Crystal & Case & Theory & Remark & Trap energy ET − EV for the +4/+3 transition, with respect to the a-InGaZnO4 valence band [eV] & Trap energy ET − EV for the +4/+2 transition, with respect to the a-InGaZnO4 valence band [eV] \\
\hline
model 2 of an O vacancy with added 2 H near the a-SiO2/a-InGaZnO4 interface & 1.2 Å into the amorphous InGaZnO4 from interface 1 & TASK & one site in one model; one charge is only metastable; the passivant doesn't stay bonded at the defect; the defect moves or rebonds away from this site; includes a wider rearrangement of the stack; an unsure charge correction; the same calculation in HSE06 missed its lab check & 5.88 & 3.16 \\